First-principles data

According to r2SCAN+rVV10, the reaction Ru(chd)(CO)3 → Ru(chd)(CO)2* + CO (Ru(chd)(CO)3 = tricarbonyl(1,3-cyclohexadiene)ruthenium) at a full inhibitor layer of acetic acid (bound by AcOH + OH* → C2H3O2* + H2O; 3.4 per nm²), less one molecule per cell, on a-SiO2 slab with 4.1 surface OH per nm² (1.45 nm² cell) (remark: not checked against measurements; one patch of a glass that a learned potential made; the slab has a lower form) has a transition-state energy relative to the separated reactants of 0.95 eV, an activation barrier relative to the adsorbed state of 1.65 eV, a ΔE‡ shift of the TS level by the inhibitor (inhibited − uninhibited, best site on each) of 0.07 eV, a reaction energy to the adsorbed products, relative to the separated reactants of 0.75 eV and a reaction energy to the fully separated products, referenced to the separated reactants of 0.92 eV.